Computed values

| Compound | Functional | Remark | Energy of the substitutional In above the most stable state of In there [eV] | Energy of the pair of substitutional In and a vacancy on Rh sites above the most stable state of In there [eV] | Energy of the In interstitial or interstitialcy above the most stable state of In there [eV] |
|---|---|---|---|---|---|
| In diffusion along the Σ5 (310)[001] symmetric tilt grain boundary in fcc Rh | RPBE | the same calculation in r2SCAN missed its lab check | 0.00 | 0.86 | 0.85 |